Computed values

formula  space group  case  method  remark  result
Co4 Mo1 Pt1  F-43m  -  r2SCAN meta-GGA  doubtful  volume per atom 12.3 Å3/atom
ordered GaSe0.5S0.5  P63mc  -  vdW-DF-cx  -  calculated bandgap energy 1.32 eV
Ni2 Rh4 Ta1 W1  Amm2  superlattice with a 1 + 1 repeat  AM05  -  average DOS within approximately ±0.4 eV of the Fermi level 0.655 states/eV per atom
VRu3  Pm-3m  -  SOGGA  -  calculated bandgap energy 0.00 eV
ordered Ta1.5Nb1.5Te  R32  superlattice with a 1 + 1 repeat  HSEsol  -  volume per atom 17.7 Å3/atom
Co3 Ge4 Ru1 Y2  P-4m2  -  PET-OMat-S (machine-learned potential)  -  heat of formation -0.61 eV atom⁻¹
VCo3  Pm-3m  -  DFT (PBEsol)  -  average DOS within approximately ±0.4 eV of the Fermi level 1.011 states/eV per atom
Mn1 Se1 Te1  -  two-dimensional (2D) nanosheet  HSE03  -  net magnetization 1.05 μB per atom
MoPt2-type VPt2  -  -  vdW-DF-cx  -  average DOS within approximately ±0.4 eV of the Fermi level 0.725 states/eV per atom
Br6 Cd1 Cs2 Mn1  P-3m1  superlattice with a 1 + 1 repeat  HSE06 hybrid DFT  -  heat of formation -1.57 eV atom⁻¹
ordered CoZnSn0.5Ge0.5  Amm2  superlattice with a 1 + 1 repeat  DFT (PBEsol)  -  volume per atom 15.4 Å3/atom
BaSrCd2Sb4  P4mm  3 + 3 superlattice  PET-OMAD-S (machine-learned potential)  -  volume per atom 29.6 Å3/atom
Os8AlGa  P4/n  2 + 2 superlattice  PET-MAD-S 1.6 (machine-learned potential)  -  volume per atom 14.0 Å3/atom
ordered TaAs0.5P0.5  Pmm2  superlattice with a 4 + 4 repeat  HSE06 hybrid DFT  -  calculated bandgap energy 0.00 eV
delta1-molybdenum mononitride  -  -  HSE06 hybrid DFT  -  average DOS within approximately ±0.4 eV of the Fermi level 0.447 states/eV per atom
Ba1 Ga1 H1 Sn1  P3m1  -  PET-MAD-S 1.6 (machine-learned potential)  -  heat of formation -0.63 eV atom⁻¹
MgHf2C  R-3m  -  r2SCAN meta-GGA  -  calculated bandgap energy 0.00 eV
ScSeF  P4/nmm  -  PET-MAD-S 1.6 (machine-learned potential)  -  volume per atom 15.2 Å3/atom
S2 Sc3 Si1  Immm  -  SevenNet-0 (machine-learned potential)  -  volume per atom 18.8 Å3/atom
Al1 B1 Zr3  Pm-3m  -  PET-OMat-S (machine-learned potential)  -  νH 0.222; polycrystalline longitudinal elastic wave velocity vl 6.466 km s⁻¹; transverse wave speed cT in a polycrystalline solid 3.865 km s⁻¹; ΘD (elastic) 472.0 K
TaSeS  R3m  2 + 2 superlattice  rev-vdW-DF2  -  average DOS within approximately ±0.4 eV of the Fermi level 0.655 states/eV per atom
Ag1 La1 O2  P2/c  -  HSE06 hybrid DFT  -  volume per atom 18.3 Å3/atom
Cl2 Eu2 F1 H1  P-4m2  superlattice with a 1 + 1 repeat  WC  -  highest spin magnetic moment among all atomic sites 6.789 μ_B
As1 S1 Sc2  R-3m  -  HSE06 hybrid DFT  -  average DOS within approximately ±0.4 eV of the Fermi level 0.307 states/eV per atom